Calculated properties

At the DD-RSH-CAM level, YWN3 (P21/m) shows a calculated Eg of 2.68 eV.
According to GGA-PBEsol, ordered Zr₀.₂₅Ti₀.₇₅C (Pm3̄m, no. 221) has a mass per unit volume of 5.499 g cm⁻³, a mean nearest-neighbour (NN) spacing of 2.202 angstrom, an a of 4.404 angstrom and an average nearest-neighbor distance at the 6-coordinate Ti site of 2.202 angstrom.